Cr23C6 (No. 225) | revPBE+D3 | spin moment of Cr 0.00 μB